First-principles data

With PW91, we obtain for the neutral B self-interstitial in cristobalite-type boron phosphate (I$\bar{4}$, #82) (30-atom cell, chemical potentials of the pure elements) (remark: doubtful: it includes the strain energy of another functional's geometry) an energy of formation of 3.77 eV.